CuAu-ordered AlGaAs2, interstitial nickel (Ni(i)), alloy with an ordered atomic arrangement by r²SCAN with HSE06 band edges (remark: a lower state may be missing) => highest stable charge q 1 e, minimum stable charge q_min 0.00 e
m-zirconium oxide, carbon-titanium pair (C(O)–Ti(Zr)), charge +1, spin 1/2, on the O site with 3 Zr at a mean 2.09 Å, about C1 symmetry, nucleus: Zr with 6 O at 2.04 to 2.28 Å and 1 C at 2.69 Å, 2.69 Å from the atom with the most spin by r²SCAN on HSE06 geometries (remark: not checked against measurements; this charge is never the stable one) => ⁹¹Zr quadrupole coupling constant C_Q -51.3 MHz
InGaZnO4 quenched into the amorphous state at 3 K ps⁻¹, In atom (bonded to 5 O; 2.63 Å from the defect) at interstitial H (charge -1; as a hydroxyl; nearest metals Ga at 2.3 Å, Zn at 2.4 Å, Zn at 2.5 Å, Zn at 2.6 Å and In at 2.6 Å) by r²SCAN (remark: such values missed their lab check, which had only other elements; a learned potential made the glass; it may ionize in a larger cell; metals trap two of the electrons, and in HSE06 such forms are almost never as stable as charge +1) => ¹¹⁵In nuclear quadrupole coupling constant (C_Q) -215 MHz, EFG tensor asymmetry 0.50
adsorbate-free Cu(100), O atom (bonded to H and C, and to Cu of the surface; donating an H bond to O) of intact adsorbed hexafluoroacetylacetone (enol), adsorbed at an areal density of 0.99/nm² by r²SCAN ΔSCF on r²SCAN+rVV10 geometries (remark: not checked against measurements) => core-level O 1s binding-energy shift (relative to O bonded to H and C in gaseous Hhfac, after adding the adsorbate-free surface's work function) -3.39 eV, initial-state part of the O 1s shift (relative to O bonded to H and C in gaseous Hhfac, after adding the adsorbate-free surface's work function) -0.75 eV, final-state (screening) part of the O 1s shift (relative to O bonded to H and C in gaseous Hhfac, after adding the adsorbate-free surface's work function) -2.64 eV
gaseous Sc(OAc)3, name: tris(acetato)scandium by ωB97M-V//ωB97X-D3(BJ) (remark: the ion is at best metastable) => contribution of carbon 2p atomic orbitals to the molecular orbital holding the excess electron in the relaxed anion 47 %, contribution of oxygen 2p atomic orbitals to the molecular orbital holding the excess electron in the relaxed anion 25 %, contribution of carbon 2s atomic orbitals to the molecular orbital holding the excess electron in the relaxed anion 7 %, contribution of hydrogen 1s atomic orbitals to the molecular orbital holding the excess electron in the relaxed anion 6 %, contribution of scandium 3d atomic orbitals to the molecular orbital holding the excess electron in the relaxed anion 5 %, fraction of the excess-electron orbital not spanned by the occupied free-atom shells at the anion equilibrium geometry 7 %
a-SiO2 (4.1 F/nm²), etch step (*O)SiF3 + HCl(g) → *OH + SiClF3(g) (HCl breaking the last Si-O back bond; once the site has reacted with 2 HF), scission of the 1.60 Å bond at the Si with starting bonds Si-F 1.56, 1.57, 1.57 Å and Si-O 1.60 Å, in-plane cell area 1.45 nm² by HSE06-D3(BJ)//r²SCAN+rVV10 (remark: not checked against measurements; one patch of a glass that a learned potential made; one site of one small amorphous model; the surface is metastable, as it has a lower form) => ΔE_ads prior to reaction (< 0 when bound) -0.23 eV, net energy change from isolated reactants to isolated products 0.51 eV, reaction energy before product desorption (relative to isolated reactants) 0.12 eV, energy required to desorb the volatile reaction product 0.39 eV
amorphous In-Ga oxide (In:Ga = 1:2), Ga atom (bonded to 4 O at 1.78 to 1.93 Å), defect-free, quenched sample 6 by r²SCAN with semicore states (remark: such values missed their lab check; a learned potential made the glass) => ⁷¹Ga quadrupolar coupling constant C_Q 20.3 MHz
molybdenum(IV) sulfide (MoS2) (#194), 2H phase, stretched in the [10-10] direction, transverse and shear stresses relaxed by r²SCAN+rVV10 => length of the most stretched Mo–S bond at 27.5% tensile strain 2.806 angstrom, length of the most stretched Mo–S bond at 30% tensile strain 2.875 angstrom
isolated Ni adatom at the B-type step (triangular microfacet) on Zr(0001) by transition-state theory on PBEsol (remark: the same calculation in r2SCAN+rVV10 missed its lab check on barriers; the adatom is metastable, as it's lower once it enters or rearranges the surface) => k_edge per path for hopping along the step foot (T = 25 °C) 9.4e+10 s⁻¹
elementary reaction cyclo[C(CH3)N(CH3)SiH2N(CH3)]_ads → cyclo[C(CH3)N(CH3)SiHN(CH3)]_ads + H_ads over Ni/Si-terminated NiSi(010) (axis setting b < a < c) by RPBE//rev-vdW-DF2 => activation energy from the adsorbed reactant 0.41 eV
H interstitial near the amorphous SiO2/monolayer MoS2 interface, 0.4 Å into the monolayer MoS2 from interface 2, bonded to 1 O at charge +1, bonded to 1 S at charge -1, Fermi level at the VBM of monolayer MoS2, against H2 molecules by r²SCAN+rVV10 (remark: one site in one model; not checked against measurements) => ΔE_f, charge state 0 1.53 eV
isolated Ni adatom at the B-type step (triangular microfacet) on Zn(0001) by RPBE (remark: the same calculation in r2SCAN+rVV10 missed its lab check on barriers; the adatom is metastable, as it's lower once it enters or rearranges the surface) => activation energy for adatom hopping along the foot of the step 0.249 eV
Σ3 (112)[1-10] symmetric tilt grain boundary in fluorite CoSi2 with Mn at the Si site, 0.96 at/nm² of solute by LDA => magnetic moment of the Mn solute 2.45 μ_B
a-In-Ga-O (cation ratio In:Ga = 1:1), In atom (bonded to 5 O; 3.70 Å from the defect) at an O vacancy holding one H (charge +1; as H on metal; the missing O was bonded to 1 In and 2 Ga; nearest metals Ga at 1.9 Å, In at 2.2 Å, Ga at 2.4 Å, Ga at 2.9 Å and Ga at 3.5 Å) by HSE06 on r²SCAN geometries (remark: such values missed their lab check, which had only other elements; a learned potential made the glass; the sign means little, as η is near 1) => ¹¹⁵In nuclear quadrupole coupling constant (C_Q) -202 MHz
(001) facet of CuCl2, ligand transfer Cl* + Sn(acac)2 → acac* + SnCl(acac), which hands acac to a top Cu atom (originally bonded to 4 Cl), surface unit cell of 1.67 nm² by HSE06-D3(BJ)//r²SCAN+rVV10 (remark: not checked against measurements; a lower magnetic state may exist; its electronic state is in doubt; the product has a lower form) => energy of reaction between the separated reactants and the separated products 2.87 eV
4H-carborundum, arsenic-nitrogen pair (As(Si)–N(i)), 4H polytype, charge +1, C1 symmetry, local vibrational mode: the highest of 4, mainly a stretch of C-N by r²SCAN => harmonic vibrational frequency 1395 cm⁻¹, harmonic LVM frequency (defect nitrogen as ¹⁵N instead of ¹⁴N) 1374 cm⁻¹, ω_harm (one ¹²C → ¹³C, 1.35 Å from defect N) 1367 cm⁻¹
near-interface N dangling bond back-bonded to two Si for Si3N4 on polar GaN faces, 2.7 Å into the amorphous Si3N4 from interface 1, the Ga face, (0001), of GaN against Si3N4, total charge 0, reaction: N-H + H′2 → N-H′ + HH′ by HSE06 + transition-state theory with a kT/h prefactor (remark: one path at one site in one model; more than one step, with one saddle converged; only one step of a longer route, starting from an intermediate; not checked against measurements) => lg(k_f/s⁻¹), ZPE-corrected, at 125 °C -3.0, lg(k_f/s⁻¹), ZPE-corrected, at 400 °C 3.7, log10(k_rev/s⁻¹) with zero-point energy correction at 125 °C -3.0, log10(k_rev/s⁻¹) with zero-point energy correction at 400 °C 3.8
TaN (P-62m), S migration by the interstitial mechanism, at rest S takes a site of N and pushes that atom out, at the highest saddle for diffusion along [001], S next to 4 Ta and 2 N, host Ta/N displaced off the lattice sites by r²SCAN => S Bader charge -1.06 e, V_Bader(S) 15.6 Å³
adsorbate-free Mo(110), N atom (in C2H6NSi; bonded to 2 C and Si) of reacted SiH3(NMe2) (split into C2H6NSi (on Mo) and 3 × H (on Mo)), adsorbed at an areal density of 0.89/nm² by PBEsol ΔSCF on r²SCAN+rVV10 geometries (remark: not checked against measurements; other products may be lower) => core-level N 1s binding-energy shift (relative to N bonded to 2 C and Si in gaseous SiH3(NMe2), after adding the adsorbate-free surface's work function) -1.29 eV
aluminium nitride (AlN) (#186), Al recoil, wurtzite, knock-on atom bonded to 4 N, 192-atom cell, 0 K, recoil along [-0.52 1 -0.48 0.13] (41° from a bond direction), path passing 0.4 Å from the Al atom 3.1 Å ahead, one 61.6 eV trajectory by r²SCAN molecular dynamics => instantaneous KE of the primary recoil (t = 3.22 fs) 56.46 eV, instantaneous KE of the primary recoil (t = 4.86 fs) 50.89 eV, instantaneous KE of the primary recoil (t = 7.16 fs) 44.01 eV, instantaneous KE of the primary recoil (t = 10.94 fs) 29.31 eV, instantaneous KE of the primary recoil (t = 16.42 fs) 14.93 eV, instantaneous KE of the primary recoil (t = 24.14 fs) 8.14 eV
elementary step HCO* → CO* + H* on the Si-terminated ZrSi2(021) surface, axes c < a < b by harmonic transition-state theory on RPBE//rev-vdW-DF2 => base-10 logarithm of the forward reaction rate constant in s⁻¹ at 200 °C 2.9, base-10 logarithm of the forward reaction rate constant in s⁻¹ at 300 °C 4.7, base-10 logarithm of the forward reaction rate constant in s⁻¹ at 400 °C 5.9, log10 of the backward rate constant in site⁻¹ s⁻¹ at 300 °C and unit coverages 1.3
H-terminated Ge(100)-(2×1) (one H per dimer atom), O atom (in HO3; bonded to O, and to Ge of the surface) of reacted O3 (turned into HO3 (with H from the slab, on Ge)), adsorbed at an areal density of 0.78/nm² by r²SCAN on r²SCAN+rVV10 geometries (remark: other products may be lower) => net Bader charge of the oxygen atom in the ground state -0.58 e
TS of the oxidative addition CuCl(g) + GeH4(g) → CuH(GeH3)Cl(g), via the spin-triplet route by ωB97X-D3(BJ) => r(Ge–H) for the bond being broken 2.12 angstrom, Mayer bond order of the breaking Ge–H bond 0.15, bond-forming Cu···Ge distance 3.03 angstrom, MBO of the forming Cu–Ge bond 0.26, bond-forming Cu···H distance 1.52 angstrom, MBO of the forming Cu–H bond 0.82
LiNbO3-type lithium metatantalate, substitutional cadmium impurity at the tantalum site (Cd(Ta)) by DD-RSH-CAM (remark: this charge state isn't settled) => Cd–O nearest-neighbour bond length for charge -2 2.14 angstrom, displacement of Cd from the lattice site in charge state -2 0.05 angstrom, Cd–O nearest-neighbour bond length for charge -3 2.15 angstrom, displacement of Cd from the lattice site in charge state -3 0.04 angstrom